Simulation summary

Ti2GaAl6 (C2/m) by DFT-r2SCAN => size of the Ga NMR quadrupolar coupling C_Q 40.2 MHz, highest-frequency Ga NQR line 20.1 MHz
ScNbB4 (Immm) by DFT-r2SCAN => size of the Nb NMR quadrupolar coupling C_Q 33.6 MHz, highest-frequency Nb NQR line 5.53 MHz, boron electric field gradient (V_zz) 0.32 ×10²¹ V/m², EFG asymmetry parameter η at the B site 0.70, size of the B NMR quadrupolar coupling C_Q 0.319 MHz, highest-frequency B NQR line 0.172 MHz
La2MgGaN (P4/mmm) by DFT-r2SCAN => size of the Mg NMR quadrupolar coupling C_Q 16.5 MHz, highest-frequency Mg NQR line 4.96 MHz, gallium electric field gradient (V_zz) -0.98 ×10²¹ V/m², EFG asymmetry parameter η at the Ga site 0.00, size of the Ga NMR quadrupolar coupling C_Q 4.04 MHz, highest-frequency Ga NQR line 2.02 MHz
ZnNi2F6 (P42/mnm) by r2SCAN+U => size of the Ni NMR quadrupolar coupling C_Q 3.79 MHz, highest-frequency Ni NQR line 1.90 MHz
Y2ScZrP4 (P2/m) by DFT-r2SCAN => size of the Zr NMR quadrupolar coupling C_Q 4.50 MHz, highest-frequency Zr NQR line 1.30 MHz
Cs2KSbCl6 (P21/c) by r2SCAN+rVV10 => size of the K NMR quadrupolar coupling C_Q 0.396 MHz, highest-frequency K NQR line 0.200 MHz, antimony electric field gradient (V_zz) -0.33 ×10²¹ V/m², EFG asymmetry parameter η at the Sb site 0.82, size of the Sb NMR quadrupolar coupling C_Q 4.38 MHz, highest-frequency Sb NQR line 1.19 MHz
Sr2Pt6Ge3 (P-62m) by DFT-r2SCAN => size of the Ge NMR quadrupolar coupling C_Q 37.0 MHz, highest-frequency Ge NQR line 5.97 MHz
Mg3Ag4Zn2In2 (P-3m1) by DFT-r2SCAN => size of the In NMR quadrupolar coupling C_Q 46.7 MHz, highest-frequency In NQR line 7.79 MHz